{"formula": "GeBi2Te4", "sg": "#160", "xc": "rVV10", "C13 [GPa]": 23.26, "C33 [GPa]": 42.56, "C44 [GPa]": 25.76, "Voigt-Reuss-Hill Poisson ratio ν_VRH": 0.254}
{"formula": "ordered PbZr0.5Ti0.5O3", "sg": "#99", "xc": "HSEsol", "calculated maximum gap around the Fermi energy [eV]": 2.917, "calculated gap between the highest occupied and lowest unoccupied levels [eV]": 2.917}
{"formula": "Mo2S3Te", "sg": "P3m1", "case": "neutral S vacancy (site 2 of 3), 24-atom cell", "xc": "PBE+D3(BJ)", "remark": "doubtful", "total spin magnetic moment of the cell [μ_B]": 0.121, "largest local spin magnetic moment μ_spin [μ_B]": 0.038}
{"formula": "CaMgAsI", "sg": "Pmm2", "xc": "DFT (PBEsol)", "lattice parameter along the a axis [angstrom]": 4.496, "b-axis lattice constant [angstrom]": 4.714, "unit-cell edge length c [angstrom]": 6.753}